Simulation summary

## reactant complex of the gas-phase reaction MoH2Cp2 + Si(NH2)(OSiH3)3 → MoH(NHSi(OSiH3)3)Cp2 + H2, singlet; second reactant: a molecular model of an amino group on oxide; surface modeled: silicon oxynitride
ωB97X-D3(BJ) results
Mo-H distance (bond that the reaction breaks): 1.68 Å
Mo-H Mayer bond order (bond that the reaction breaks): 0.84
H-N distance (bond that the reaction breaks): 1.01 Å
H-N Mayer bond order (bond that the reaction breaks): 0.88
Mo-N distance (bond that the reaction forms): 4.01 Å
Mo-N Mayer bond order (bond that the reaction forms): 0.00

## gas-phase ligand exchange Mo((CH3)3CN)2(N(CH3)2)2 + AlH3 → MoH((CH3)3CN)2(N(CH3)2) + AlH2(N(CH3)2)
ωB97X-D3(BJ) results
Mo-H distance (new bond in the first product): 1.72 Å
Mo-H Mayer bond order (new bond in the first product): 0.90
Hirshfeld charge on the Mo in the first product: 0.65 e
Al-N distance (new bond in the second product): 1.77 Å
Al-N Mayer bond order (new bond in the second product): 1.20
Hirshfeld charge on the Al in the second product: 0.49 e

## reactant complex of the gas-phase reaction MoH2Cp2 + HOSiH2OSiH2OH → MoH(OSiH2OSiH2OH)Cp2 + H2, singlet; path: direct proton transfer from the second OH; second reactant: a molecular model of a pair of neighbouring silanols; surface modeled: silica
ωB97X-D3(BJ) results
Mo-H distance (bond that the reaction breaks): 1.68 Å
Mo-H Mayer bond order (bond that the reaction breaks): 0.84
H-O distance (shorter bond that the reaction breaks): 0.97 Å
H-O Mayer bond order (shorter bond that the reaction breaks): 0.88
H-O distance (longer bond that the reaction breaks): 0.98 Å
H-O Mayer bond order (longer bond that the reaction breaks): 0.88

## transition state of the gas-phase protolysis MoHCp2(OH) + H2O → MoCp2(OH)2 + H2, singlet-state reaction
ωB97X-D3(BJ) results
Mo-H distance (breaking bond): 1.83 Å
Mo-H Mayer bond order (breaking bond): 0.51
H-O distance (breaking bond): 1.28 Å
H-O Mayer bond order (breaking bond): 0.35
Mo-O distance (forming bond): 2.08 Å
Mo-O Mayer bond order (forming bond): 0.65